Formula, System, Method, Remark, Electronic energy of the fourth transition state relative to the separated reactants (Si-H breaks and H transfer) [kJ/mol], Relative electronic energy of the product complex (separated reactants set to zero) [kJ/mol]
aqueous-phase Si–H scission of SiF3-H by the NH2O⁻ ion, "3 extra explicit H2O, [etchant] = 1 M, associative pathway", ωB97M-V/SMD//B3LYP-D4, this method missed its lab check, -97.2, -200.0